Simulation summary

- ZnMgSe2 (Pna21, orthorhombic): PET-OMat-S (machine-learned potential) lowest zone-centre optic mode frequency (negative when imaginary) 52.90 cm⁻¹
- moissanite-6H (silicon carbide), Ge_C defect (site 3 of 3), site fraction 1/24: r2SCAN+D3(BJ) substitutional energy 5.25 eV
- CuYSi(11-20) surface (P63/mmc, hexagonal), film 8.2 angstroms in thickness: PBEsol work function 3.80 eV
- CuIn (I4/m), (100) surface, 4.7 Å film: HSE06 work function 4.16 eV
- Pt3V2 (I4/mmm, tetragonal): r²SCAN V/N 14.3 Å^3/atom
- Ni3NbTi4Ge4 (Pm, monoclinic), Pd_Ni defect (3-fold site), site fraction 1/6: HSE06 electronic density of states near the Fermi level (within about 0.4 eV) 0.448 states/eV per atom
- Be2GeSiP4 (I-4, tetragonal), Sb_P defect, site fraction 1/16: PET-OMat-S (machine-learned potential) substitutional energy 1.41 eV
- ZnYMg(10-10) surface (P-62m, hexagonal), film 19.3 angstroms in thickness: vdW-DF-cx (remark: doubtful: it includes the strain energy of another functional's geometry) surface energy 1.62 J m-2
- VTi2O6(100) surface (Pnnm, orthorhombic), film 7.0 angstroms in thickness: HSE06 mean nearest-neighbor separation 1.832 Å, slab thickness d between the centres of the outermost atoms 6.684 Å, minimum distance between any two atoms 1.802 Å
- RuO3 (P6322), (11-20) surface, 4.7 Å film: HSE12 (remark: doubtful) electron affinity χ 6.47 eV
- Sn2NbHfS8 (P3m1, trigonal), Br_S defect (site 7 of 8), site fraction 1/24: r2SCAN+D3(BJ) (remark: doubtful: the cells may differ in a second way, such as a distortion that only some of them made, so their differences needn't come from the stated change) substitutional energy 0.32 eV
- TaW3S5Se3 (P3m1), Sb substituting for W (site 1 of 3), 1 in 9: MACE-MPA-0 (machine-learned potential) (remark: doubtful: it includes the strain energy of another functional's geometry) substitutional energy 4.50 eV